{"compound": "ThRhAl", "space_group": "P31m, trigonal", "system": "neutral point defect V_Rh (next to 6 Al and 3 Th), 27-atom cell", "method": "r2SCAN", "near-Fermi-level density of states (DOS, window half-width ≈ 0.4 eV) [states/eV per atom]": 0.653}
{"compound": "beta-Si3N4", "space_group": "P63/m, hexagonal", "system": "neutral point defect V_N (site 1 of 2), 28-atom cell", "method": "LDA", "computed largest eigenvalue gap in the neighborhood of the Fermi level [eV]": 2.298, "computed energy gap between occupied and unoccupied states [eV]": 0.000, "experiment": "undoped Si3N4 (amorphous): band gap = 5.0 eV (approximate value)"}
{"compound": "BiSbSeTe2", "space_group": "R3m, rhombohedral", "system": "ultrathin sheet, 1 layer", "method": "HSE06@PBE", "remark": "doubtful", "E_vac − E_CBM [eV]": 4.22}
{"compound": "TiNbCo4", "space_group": "F-43m", "system": "Hf substituting for Nb, 1 in 4", "method": "PBEsol", "remark": "doubtful", "total spin moment ms of the cell [μB]": 4.447, "largest single-site spin moment (m_max) [μB]": 0.313}